Task: estimate the r2SCAN+D3(BJ) result for a neutral copper-site vacancy in CaPt$_{3}$Cu$_{2}$ in #191 (36 atoms per supercell, pure elements as reference).
Answer: E$_{f}$ 1.04 eV

Q: What does PBEsol give for the (100) SrInAlTe$_{4}$ surface in #125 (thickness t = 8.2 Å)?
A: The EA is 4.12 eV.

Q: What does HLE16 give for neutral antisite phosphorus on the aluminum sublattice in In$_{2}$AlP$_{3}$ in #20 (simulation box of 24 atoms)?
A: The calculated widest band gap in the vicinity of the Fermi level is 0.694 eV and the calculated E$_{LUMO}$ − E$_{HOMO}$ is 0.108 eV.

Task: estimate the r2SCAN+D3(BJ)+SOC result for a gold atom occupying a platinum lattice site in V$_{6}$PtIn in #200 (1 out of 4) (remark: doubtful: it includes the strain energy of another functional's geometry).
Answer: substitution energy E$_{sub}$ 1.50 eV

Task: estimate the r²SCAN result for BaSrBi$_{2}$NiTe$_{2}$O$_{12}$ in #146.
Answer: maximum atom-resolved spin moment 1.690 μB and enthalpy of mixing ΔH$_{mix}$ from the R$\bar{3}$ end members Ba$_{2}$Bi$_{2}$NiTe$_{2}$O$_{12}$ and Sr$_{2}$Bi$_{2}$NiTe$_{2}$O$_{12}$ 4.125 meV atom⁻¹

Q: What does r²SCAN give for Y4PtAl3 in Pmm2?
A: The N(E) within ~0.4 eV of E$_{F}$ is 0.765 states/eV per atom.

Q: What does LDA give for a gold atom occupying a nickel lattice site in Pt$_{3}$Ni$_{2}$CuAl$_{6}$ in #10 (1 out of 4)?
A: The N(E) within ~0.4 eV of E$_{F}$ is 0.301 states/eV per atom.

Q: What does r²SCAN give for the (001) BaAg$_{2}$AlSe$_{4}$ surface in #23 (thickness t = 12.0 Å)?
A: The surface formation energy is 0.35 J m-2.

Experiment gives Fe (Im-3m) an ordered moment of 2.175 μB (α, for Fe, 300 K, spin moment).
Q: What does HSE06 give for alpha-Fe?
A: The N(E) within ~0.4 eV of E$_{F}$ is 0.596 states/eV per atom, the electron spin polarization in an energy window around E$_{F}$ is -64.74 % and the maximum atom-resolved spin moment is 3.059 μB.

Q: What does r2SCAN+rVV10 give for Mg$_{3}$MnO$_{4}$ in #65?
A: The maximum atom-resolved spin moment is 4.333 μB.

Q: What does HSE06 give for a tungsten atom occupying a molybdenum lattice site in monoclinic HfMo$_{2}$O$_{8}$ in #15 (1 out of 8) (remark: doubtful)?
A: The substitution energy E$_{sub}$ is -0.74 eV.

Task: estimate the HSEsol+SOC result for the (110) surface of La2AuP2O in C2/m (11.9 Å film).
Answer: EA 2.30 eV

Task: estimate the PBEsol result for a lead atom occupying a scandium lattice site in Sc$_{6}$TeO$_{12}$ in #148 (1 out of 12) (remark: doubtful: the cell isn't fully relaxed).
Answer: calculated widest band gap in the vicinity of the Fermi level 1.635 eV and calculated E$_{LUMO}$ − E$_{HOMO}$ 0.000 eV

Q: What does r²SCAN give for neutral hydrogen in an interstitial position in W$_{3}$Ge in #223 (simulation box of 32 atoms)?
A: The maximum atomic displacement in the host lattice is 0.090 Å.

Task: estimate the r2SCAN+D4 result for a gold atom occupying a cadmium lattice site (site 1 of 3) in ordered Cd$_{0.75}$Hg$_{0.25}$Se in #6 (1 out of 12) (remark: doubtful).
Answer: total spin moment per cell 0.250 μB and maximum atom-resolved spin moment 0.058 μB

Task: estimate the r²SCAN result for LaCoPbGeSi in #44.
Answer: atomic volume 20.6 Å³ per atom

Q: What does rVV10 give for an atomically thin sheet of Bi$_{3}$InSb$_{2}$Te$_{9}$ in #8 (layer number N = 1)?
A: The hole effective mass (harmonic mean over directions) is 0.554 m0.

Task: estimate the r²SCAN result for a gallium atom occupying a silicon lattice site in AgCuZnSiTe$_{4}$ in #82 (1 out of 4).
Answer: unit-cell edge length a 6.062 Å, c 12.32 Å, ⟨d$_{NN}$⟩ (dopant site, 4-fold coordination) 2.632 Å and change in cell volume per atom 0.300 %

Q: What does r²SCAN give for the (11$\bar{2}$0) hexagonal PdTe surface (thickness t = 12.5 Å)?
A: The N(E) within ~0.2 eV of E$_{F}$ is 0.458 states/eV per atom.

Task: estimate the LDA result for the (010) surface of Ag2HgGeS3Se in Cm (15.9 Å film) (remark: doubtful: it includes the strain energy of another functional's geometry).
Answer: surface formation energy 0.48 J m-2

Task: estimate the HSE06 result for a neutral Ni-on-Ir antisite in IrRh2NiAl4 in R-3m (32-atom cell).
Answer: N(E) within ~0.4 eV of E$_{F}$ 0.392 states/eV per atom

Q: What does PBEsol give for the (100) BaVNiP$_{2}$ surface in #119 (thickness t = 3.9 Å)?
A: The magnetization M is 0.20 μ_B/atom.

Task: estimate the WC result for Sn$_{5}$Se$_{7}$ in #12 (remark: doubtful: it includes the strain energy of another functional's geometry).
Answer: enthalpy of formation -0.37 eV/atom

Q: What does PBEsol give for a (110) thin film of RuPt$_{3}$ (approximately 10 Å thick, {100} in cubic notation, with gold replacing the outermost platinum)?
A: The N(E) within ~0.2 eV of E$_{F}$ is 1.163 states/eV per atom, the electron spin polarization in an energy window around E$_{F}$ is 4.29 % and the maximum atom-resolved spin moment is 1.021 μB.